DFT results

crystal	symmetry	theory	calculated band-gap energy [eV]
wurtzite MgS	P6₃mc, #186	RS-DDH	5.31
ZnSn	Pm-3m	HSE03	0.00